At the ωB97X-D3(BJ) level, the gas-phase protonolysis TS for PtF6 + CH3CH(CH3)OH → Pt(CH3CH(CH3)O)F5 + HF (step 2 of 2 on the triplet surface) shows a Pt–F separation for the bond that undergoes scission in the reaction of 2.35 angstrom, a Mayer bond order of the Pt–F bond broken in the reaction of 0.23, a H–O separation for the bond that undergoes scission in the reaction of 3.36 angstrom, a Mayer bond order of the H–O bond broken in the reaction of 0.00, a Pt–O distance (bond formed in the reaction) of 2.77 angstrom and a Pt-O Mayer bond order (bond formed by the reaction) of 0.13.